r2SCAN ΔSCF on r2SCAN+rVV10 geometries predicts that an F atom (bonded to Ge of the surface) of reacted NF3 (split into FN (on Ge and Si), F (on Si) and F (on Ge)) on bare Si0.5Ge0.5(100), with buckled dimers (p(2×2)) (coverage 0.82 per nm²) (remark: not checked against measurements; one random arrangement of the alloy; other products may be lower) has a F 1s binding energy shift relative to F bonded to N in gas-phase NF₃ of -5.57 eV, a F 1s binding-energy shift excluding final-state relaxation, relative to F bound to N in gaseous NF₃ of -3.02 eV and an electronic relaxation part of the fluorine 1s XPS shift, referenced to F attached to N in NF₃ vapour of -2.55 eV.
HSE06 ΔSCF on r2SCAN+rVV10 geometries predicts that an F atom (in a molecule with no bond to the surface; bonded to Cl; accepting 2 H bonds from O; one of 2 alike) of intact adsorbed ClF3 on hydroxylated α-Al₂O₃(0001) (15.3 bridging OH/nm²) (0.73 nm⁻² coverage) (remark: not checked against measurements; less sure, as electrons probably drifted into a level that the hole pulls down) has a core-level F 1s binding-energy shift relative to F bonded to Cl in gaseous ClF₃, F-Cl 1.71 Å of -2.92 eV.
r2SCAN ΔSCF on r2SCAN+rVV10 geometries gives an F atom (bonded to Si, and to Hf of the surface) of intact adsorbed SiF4 on fluorinated monoclinic HfO₂(1̄11) surface (18.3 F/nm²) (0.76 nm⁻² coverage) (remark: not checked against measurements; the surface is metastable, as it has a lower form) a F 1s binding energy shift relative to F bonded to Si in gas-phase SiF₄ of -0.20 eV, a F 1s binding-energy shift excluding final-state relaxation, relative to F bound to Si in gaseous SiF₄ of 1.35 eV and an electronic relaxation part of the fluorine 1s XPS shift, referenced to F attached to Si in SiF₄ vapour of -1.55 eV.
PBEsol ΔSCF on r2SCAN+rVV10 geometries gives an F atom (in F3S; bonded to S) of reacted SF4 (split into F3S (on O and Zr) and F (on Zr)) on clean m-ZrO₂(1̄11) (0.75 nm⁻² coverage) (remark: not checked against measurements; other products may be lower) a core-level F 1s binding-energy shift relative to F bonded to S in gaseous SF₄, a mean over 4 such atoms of -1.31 eV.
HSE06 ΔSCF on r2SCAN+rVV10 geometries predicts that an F atom (in C4F5; bonded to C; F-C 1.29 Å; one of 3 alike) of reacted octafluorocyclobutane (split into C4F5 (on N and Si) and 3 × F (on Si)) on clean β-Si₃N₄(0001) surface (0.67 nm⁻² coverage) (remark: not checked against measurements; the surface is metastable, as it has a lower form; other products may be lower) has a F 1s binding energy shift relative to F bonded to C in gas-phase C₄F₈ of -0.67 eV.
HSE06 ΔSCF on r2SCAN+rVV10 geometries gives an F atom (bonded to C of the surface) of reacted ClF3 (split into ClF (with no bond to the surface), CH3F (with CH3 from the slab, with no bond to the surface) and F (on Si)) on CH₃–Si(111) with 100% coverage of the atop sites (0.87 nm⁻² coverage) (remark: not checked against measurements; other products may be lower; less sure, as electrons probably drifted into a level that the hole pulls down) a core-level F 1s binding-energy shift relative to F bonded to Cl in gaseous ClF₃, a mean over 3 such atoms of -1.69 eV.
RPBE ΔSCF on r2SCAN+rVV10 geometries predicts that an F atom (bonded to C; one of 6 alike) of intact adsorbed hexafluorobutadiene on bare (0001)-oriented cobalt surface (1.19 nm⁻² coverage) (remark: not checked against measurements) has a ΔEB(F 1s) + Φ(adsorbate-free surface), relative to the average over 6 F bonded to C in gaseous C₄F₆ of -3.40 eV.
r2SCAN ΔSCF on r2SCAN+rVV10 geometries predicts that an F atom (bonded to Ge of the surface; F-surface Ge 1.76 Å) of reacted SF4 (split into F2S (on Ge) and 2 × F (on Ge)) on Ge(100)-p(2×2) (clean, buckled dimers) (0.78 nm⁻² coverage) (remark: not checked against measurements; other products may be lower) has a core-level F 1s binding-energy shift relative to F bonded to S in gaseous SF₄, a mean over 4 such atoms of -5.07 eV, a ΔBE_i(F 1s) vs. gas-phase SF₄ (F bonded to S), mean over 4 such atoms of -2.35 eV and a fluorine 1s shift, final-state (screening) part, relative to F bonded to S in gaseous SF₄, averaged over 4 such atoms of -2.72 eV.